r²SCAN+rVV10 gives monoclinic CaLa$_2$PtO$_6$(1 1 $\bar{2}$) (P2$_1$/c, no. 14) (remark: may be polar) a γ$_{surf}$ of 1.73 J/m².
r2SCAN predicts that the (11-20) surface of ScMoSi (P-62m) has a γ$_{surf}$ of 2.00 J/m².
r2SCAN predicts that kesterite CZTSe(2 1 3) (I$\bar{4}$, no. 82) has a γ$_{surf}$ of 0.47 J/m².
r2SCAN predicts that the (110) surface of Ag2BeSiSe4 (Pc) has a γ$_{surf}$ of 0.24 J/m².
r2SCAN predicts that monoclinic Fe$_{13}$Ge$_2$(1 1 0) (C2/m, no. 12) has a γ$_{surf}$ of 2.28 J/m².
r2SCAN predicts that the (110) surface of MnPtZn2 (Fm-3m) has a γ$_{surf}$ of 1.40 J/m².
Experimentally, Pb (fcc, Fm-3m) has a mean surface energy of 0.61 J/m² (best value, extrapolated to 0 K). r²SCAN+rVV10 gives face-centered cubic metallic lead(1 1 1) a γ$_{surf}$ of 0.48 J/m².
r2SCAN predicts that monoclinic Cu$_{16}$Cd$_7$BeSi$_8$S$_{32}$(1 0 0) (Cm, no. 8) has a γ$_{surf}$ of 0.25 J/m².
r2SCAN gives the (111) surface of Rh3Si7 (Im-3m) a γ$_{surf}$ of 1.25 J/m².
r²SCAN+rVV10 gives orthorhombic SrAl$_2$Te$_2$Se$_2$(0 2 3) (Cccm, no. 66) (remark: may be polar) a γ$_{surf}$ of 0.46 J/m².
r²SCAN+rVV10 predicts that orthorhombic Mg$_3$Pd$_2$Ga$_9$(1 0 0) (Immm, no. 71) has a γ$_{surf}$ of 1.08 J/m².
r²SCAN+rVV10 predicts that the (100) surface of SrCaI4 (P2/m) has a γ$_{surf}$ of 0.08 J/m².